Calculated properties

Formula; Symmetry; Case; Method; Remark; Result
zinc-blende CdTe; F-43m; vacancy of Te next to interstitial H, in its lowest form at each charge; HSE06; not checked against measurements; "(1-/1+) thermodynamic transition level above the valence band edge 1.48 eV; ∂(ε(+1/-1) − E_VBM)/∂P -121 meV/GPa; pressure coefficient of the depth of the (+1/-1) charge transition level below the conduction band edge 207 meV/GPa"
HfZrO4; Cmmm; K replacing Zr; r2SCAN with HSE06 band edges + a polaron self-interaction correction; "the host's gap may be too narrow; the carriers probably lie mostly on the host's atoms"; "(3-/2-) thermodynamic transition level above the valence band edge 1.10 eV; (3-/2-) thermodynamic transition level below the conduction band edge 4.20 eV"
Ge4SeS3; P-1; Ir replacing Ge, an ordered alloy, on the 2i site with 2 S + 1 Se neighbours at a mean 2.48 Å; G0W0@r2SCAN + r2SCAN+rVV10 relaxation energies; "spin-orbit coupling matters here, and is left out; less sure for a partly filled d or f shell; a charge may not be stable; not converged with the cell's size; not checked against measurements"; "(0/1+) thermodynamic transition level above the valence band edge 0.72 eV; (1-/0) thermodynamic transition level above the valence band edge 0.81 eV; (2-/1-) thermodynamic transition level above the valence band edge 1.29 eV; (3-/2-) thermodynamic transition level above the valence band edge 1.33 eV"
zinc-blende GaAs; F-43m; Bi replacing Ga, net spin 0 μB at charge +2 and 1 μB at charge +1; HISS; this method missed its lab check; "(1+/2+) thermodynamic transition level above the valence band edge 0.50 eV; (1+/2+) thermodynamic transition level below the conduction band edge 1.22 eV"
alpha-Ga2O3; R-3c; Pt interstitial; DD-RSH-CAM; "a lower state may be missing; spin-orbit coupling matters here, and is left out; not converged with the cell's size; less sure for a partly filled d or f shell; a charge may not be stable; an unsure finite-size correction; the carriers may be the host's own; the host's gap may be too wide; the guest may have taken a host atom's site; this method missed its lab check"; "(4+/5+) thermodynamic transition level above the valence band edge 0.11 eV; (4+/5+) thermodynamic transition level below the conduction band edge 5.78 eV"
monoclinic ZrO2; -; C interstitial, net spin 1 μB at charge +3 and 0 μB at charge +2, in a metastable form at charge +2; HISS; "one charge is never the lowest (negative U); this method missed its lab check"; "(2+/3+) thermodynamic transition level above the valence band edge 3.19 eV; (2+/3+) thermodynamic transition level below the conduction band edge 2.94 eV"
quartz-type GeO2; -; Sc replacing Ge; DD-RSH-CAM; "not converged with the cell's size; less sure for a partly filled d or f shell; the host's gap may be too wide; this method missed its lab check"; "(0/3+) thermodynamic transition level above the valence band edge 3.17 eV; (0/3+) thermodynamic transition level below the conduction band edge 5.21 eV"
self-trapped holes (a peroxide at charge +2) in amorphous In-Ga-Zn oxide (In:Ga:Zn = 1:1:2); -; mean over sites at the top of the valence band; HSE06 (relaxed in HSE06); "a learned potential made the glass; not checked against measurements, and a related check on crystals missed"; (0/1+) thermodynamic transition level above the valence band edge 0.56 eV
diamond cubic Si; Fd-3m; substitutional Zn complexed with a F interstitial, net spin 1 μB at charge 0 and 0 μB at charge -1; HSE06; -; "(1-/0) thermodynamic transition level above the valence band edge 0.45 eV; (1-/0) thermodynamic transition level below the conduction band edge 0.70 eV"
hexagonal GaN; -; Mn replacing Ga complexed with a vacant N site, in its lowest form at each charge; HSE06; not checked against measurements; "(0/1+) thermodynamic transition level above the valence band edge 0.85 eV; ∂(ε(+1/0) − E_VBM)/∂P 3 meV/GPa; pressure coefficient of the depth of the (+1/0) charge transition level below the conduction band edge 35 meV/GPa"
β-Si3N4; -; O interstitial complexed with an O interstitial, net spin 1 μB at charge -1 and 0 μB at charge -2; DD-r2SCAN; -; "(2-/1-) thermodynamic transition level above the valence band edge 3.16 eV; (2-/1-) thermodynamic transition level below the conduction band edge 3.79 eV"
Mg3CdTe4; P-43m; Sb on Cd's site, an ordered alloy; DD-RSH-CAM; "spin-orbit coupling matters here, and is left out; a charge may not be stable"; "(2+/3+) thermodynamic transition level above the valence band edge 0.02 eV; (2+/3+) thermodynamic transition level below the conduction band edge 3.34 eV; (2-/1-) thermodynamic transition level above the valence band edge 3.28 eV; (2-/1-) thermodynamic transition level below the conduction band edge 0.08 eV"
MgAl2O4 spinel; Fd-3m; Si on O's site; r2SCAN with HSE06 band edges; "an unsure finite-size correction; the host's gap may be too narrow"; "(4+/5+) thermodynamic transition level above the valence band edge 1.43 eV; (4+/5+) thermodynamic transition level below the conduction band edge 5.76 eV"
m-HfO2; -; C replacing O complexed with La replacing Hf, on the O site with 4 Hf neighbours at a mean 2.20 Å, net spin 0 μB at charge -1 and 1 μB at charge -2, in a metastable form at charge -1; HISS; "a lower electronic state was found; this method missed its lab check"; "(2-/1-) thermodynamic transition level above the valence band edge 3.23 eV; (2-/1-) thermodynamic transition level below the conduction band edge 3.34 eV"
Ga3AlP4; P-43m; C replacing Al, an ordered alloy; r2SCAN with HSE06 band edges; "a charge may not be stable; this method missed its lab check"; "(0/1+) thermodynamic transition level above the valence band edge 1.43 eV; (0/1+) thermodynamic transition level below the conduction band edge 0.86 eV; (1-/0) thermodynamic transition level above the valence band edge 1.54 eV; (1-/0) thermodynamic transition level below the conduction band edge 0.75 eV"
manganese interstitial in amorphous HfO2; -; mean over cells' lowest sites; r²SCAN; "not checked against measurements; a learned potential made the glass; an electronic state is unsure; charge or spin leaves the guest in some cells"; (1+/2+) thermodynamic transition level above the valence band edge 3.22 eV
3C-SiC; -; Al replacing Si complexed with Al replacing Si, in its lowest form at each charge; HSEsol; not checked against measurements; "(1-/0) thermodynamic transition level above the valence band edge 0.16 eV; ∂(ε(0/-1) − E_VBM)/∂P 1 meV/GPa; pressure coefficient of the depth of the (0/-1) charge transition level below the conduction band edge -4 meV/GPa"
α-quartz SiO2; -; P replacing Si complexed with a vacant Si site, net spin 1 μB at charge 0 and 0 μB at charge -1, in a metastable form at charge -1; HSE06; -; "(1-/0) thermodynamic transition level above the valence band edge 4.37 eV; (1-/0) thermodynamic transition level below the conduction band edge 3.45 eV"
ScAl7N8; Cm; W interstitial, an ordered alloy; G0W0@r2SCAN + r2SCAN relaxation energies; "a lower state may be missing; spin-orbit coupling matters here, and is left out; less sure for a partly filled d or f shell; a charge may not be stable; the host's gap may be too narrow; not converged with the cell's size; not checked against measurements"; (1-/0) thermodynamic transition level above the valence band edge 5.12 eV
rhombohedral Bi2Te3; R-3m; interstitial Co; r2SCAN+rVV10 with HSE06 band edges; "a lower state may be missing; spin-orbit coupling matters here, and is left out; less sure for a partly filled d or f shell; a charge may not be stable; this method missed its lab check"; "(1+/2+) thermodynamic transition level above the valence band edge 0.30 eV; (1+/2+) thermodynamic transition level below the conduction band edge 0.55 eV"
cubic diamond (C); -; substitutional Na, net spin 2 μB at charge -1 and 1 μB at charge -2; HISS; "the spin is unsure; this method missed its lab check"; "(2-/1-) thermodynamic transition level above the valence band edge 4.49 eV; (2-/1-) thermodynamic transition level below the conduction band edge 1.53 eV"
rhombohedral BaTiO3; -; Co interstitial; HSE06; "a lower state may be missing; not converged with the cell's size; less sure for a partly filled d or f shell; a charge may not be stable; the host's gap is unsure; this method missed its lab check"; "(0/1+) thermodynamic transition level above the valence band edge 3.56 eV; (0/1+) thermodynamic transition level below the conduction band edge 0.60 eV"
MgZnSe2; P-4m2; Ag replacing Zn, an ordered alloy; DD-RSH-CAM; "less sure for a partly filled d or f shell; a lower state may be missing; a charge may not be stable; this method missed its lab check"; "(0/1+) thermodynamic transition level above the valence band edge 0.28 eV; (0/1+) thermodynamic transition level below the conduction band edge 3.47 eV"
alpha-Ge; -; substitutional Pd, net spin 0 μB at charge 0 and 1 μB at charge -1; HSE06; the spin is unsure; "(1-/0) thermodynamic transition level above the valence band edge 0.45 eV; (1-/0) thermodynamic transition level below the conduction band edge 0.34 eV"